{"compound": "Sr3MoO6", "space_group": "C2/m, monoclinic", "system": "-0.75% uniaxial strain along [010]", "method": "PBEsol", "elastic strain energy [meV per atom]": 0.349, "uniaxial stress (tension positive) [GPa]": -0.902}
{"compound": "NaAgCdSeS", "space_group": "P3m1, trigonal", "system": "-1.5% uniaxial strain along [1-100]", "method": "r²SCAN", "elastic strain energy [meV per atom]": 0.843, "uniaxial stress (tension positive) [GPa]": -0.734}
{"compound": "Ba2Ru2AsPF2", "space_group": "Imma, orthorhombic", "system": "+1.5% shear strain between [100] and [001]", "method": "PBEsol", "elastic strain energy [meV per atom]": 0.507, "shear stress σs [GPa]": 0.575}
{"compound": "La2AsN", "space_group": "P4/mmm, tetragonal", "system": "+1.2% uniaxial strain along [110]", "method": "PBEsol", "elastic strain energy [meV per atom]": 1.753, "uniaxial stress (tension positive) [GPa]": 1.991}
{"compound": "Hf2Sc4CuAu", "space_group": "Pmmm, orthorhombic", "system": "+3% shear strain between [010] and [001]", "method": "PET-OMat-S (machine-learned potential)", "elastic strain energy [meV per atom]": 3.179, "shear stress σs [GPa]": 1.629}
{"compound": "Fe7Ni", "space_group": "Pmmm", "system": "+2% biaxial strain in the (100) plane, other dimensions held", "method": "EAM (force field)", "elastic strain energy [meV per atom]": 10.81, "mean in-plane stress σ∥ (positive = tensile) [GPa]": 7.275}
{"compound": "HgInAs", "space_group": "C2/m, monoclinic", "system": "+2.4% uniaxial strain along [001]", "method": "PBEsol", "remark": "doubtful", "elastic strain energy [meV per atom]": 2.453}
{"compound": "RhCo3Ni2Ga6", "space_group": "I4/mmm, tetragonal", "system": "+3% biaxial strain in the (110) plane, other dimensions held", "method": "SevenNet-0 (machine-learned potential)", "elastic strain energy [meV per atom]": 20.82, "mean in-plane stress σ∥ (positive = tensile) [GPa]": 8.103}
{"compound": "Ba2CoAuN", "space_group": "P4/mmm", "system": "+1% biaxial strain in the (001) plane", "method": "r²SCAN", "remark": "doubtful", "elastic strain energy [meV per atom]": 1.716}
{"compound": "SrPbGe2O6", "space_group": "Fm-3m, cubic", "system": "+1.5% uniaxial strain along [111], other dimensions held", "method": "r²SCAN", "elastic strain energy [meV per atom]": 2.944, "uniaxial stress (tension positive) [GPa]": 5.725}
{"compound": "Np", "space_group": "P4/nmm, tetragonal", "system": "+1.2% biaxial strain in the (001) plane", "method": "SevenNet-l3i5 (machine-learned potential)", "elastic strain energy [meV per atom]": 3.560, "mean in-plane stress σ∥ (positive = tensile) [GPa]": 2.769}
{"compound": "B11 TiAg", "space_group": "P4/nmm, tetragonal", "system": "-0.8% uniaxial strain along [110]", "method": "EAM (force field)", "elastic strain energy [meV per atom]": 0.165, "uniaxial stress (tension positive) [GPa]": -0.302}